Computed values

compound, space group, system, functional, remark, density of states N(E) averaged over approximately EF ± 0.4 eV [states/eV per atom]
TiNbAlC (titanium niobium aluminum carbide), P-3m1, "neutral point defect Nb_Ti, 32-atom cell", GGA-PBE, -, 0.341
AcH2 (actinium hydride), Fm-3m, "neutral point defect V_Ac, 48-atom cell", r2SCAN+D3(BJ), -, 0.264
intermetallic MgY2NiAg, Cmmm, -, GGA-PBEsol, -, 0.754
intermetallic WCrAl10, P312, "point defect Zn_Al (site 2 of 5), 1 in 30", rev-vdW-DF2, -, 0.281
Ge3Bi2Te6, Cm, "point defect In_Ge (site 2 of 3), 1 in 9", rVV10, -, 0.217
Sn3Si3CGe5, P3m1, -, GGA-PBEsol, -, 0.124
Ru2NiAl3, Cmmm, under +0.75% of biaxial strain in the (001) plane, r²SCAN, doubtful, 0.285
Pt3CoSi4 (platinum cobalt silicide), Cm, -, MS2, -, 0.252
YRu3AlSi (yttrium ruthenium aluminum silicide), P-6m2, -, r²SCAN, -, 0.859
ZrTiSe2Te2, Pm, "As substituting for Se (next to 2 Ti and 1 Zr), 1 in 8", optB88-vdW, -, 0.331
CaAl2Si2 (calcium aluminum silicide), P-3m1, -, GGA-PBE, -, 0.136
Ti5C2N3, C2/m, "point defect P_C, 1 in 6", GGA-PBEsol, -, 0.355